Ge at the Al position in Ti4AlN3 (P6_3/mmc, #194) (doped with 16.7% germanium) was studied in PBE+rVV10L, where its calculated gap between filled and empty levels equals 0.000 eV.

Within HSE06, neutral antisite Pb on the Te sublattice in ordered PbSe0.6Te0.4 (C2/m, #12) (supercell of 30 atoms) (remark: doubtful: the moment doesn't fit the electron count, so bands are partly filled on this k-mesh) is found to have a calculated gap between filled and empty levels of 0.000 eV, a net spin moment of the cell of 0.502 μB and a largest spin moment on one atom of 0.119 μB.

Within PBE, ordered Sn0.25Ge0.75 (P3m1, #156) is found to have a calculated gap between filled and empty levels of 0.000 eV.

As at the Se position in HfZrS2Se2 (P-3m1, #164) (1/8 substitution) was studied in PBE+D3(BJ), where its calculated gap between filled and empty levels equals 0.000 eV.

In at the Si position (site 5 of 5) in PbGeSi14 (P-42m, #111) (1/28 substitution) was studied in PBEsol, where its calculated gap between filled and empty levels equals 0.000 eV.

Within vdW-DF-cx, a neutral Sn self-interstitial in stannite-type copper cadmium tin selenide (supercell of 32 atoms) is found to have a calculated gap between filled and empty levels of 0.000 eV.

Within AM05, a neutral vacant H site in α-NaH2N (supercell of 32 atoms) is found to have a calculated gap between filled and empty levels of 0.266 eV.

nickel ditelluride (Pa-3, #205) was studied in LDA, where its calculated gap between filled and empty levels equals 0.000 eV.

Within PBE+D3(BJ), Pb at the Ga position (site 1 of 4) in Ga4TeSe2S (P3m1, #156) (1/16 substitution) is found to have a calculated gap between filled and empty levels of 0.000 eV.

In at the Si position in ZrBeSi (P6_3/mmc, #194) (1/8 substitution) was studied in PBEsol, where its calculated gap between filled and empty levels equals 0.000 eV.

Within PBE0, Si at the Sb position in rhombohedral antimony triiodide (R-3, #148) (biaxial ε_∥ = -0.5% on (0001), doping level 1/8) is found to have a calculated gap between filled and empty levels of 1.493 eV, a net spin moment of the cell of 1 μB and a largest spin moment on one atom of 0.212 μB.

Within PW91, substitutional Sb in lonsdaleite germanium (25% Sb doping, +1.5% biaxial strain in the (0001) plane) is found to have a calculated gap between filled and empty levels of 0.000 eV.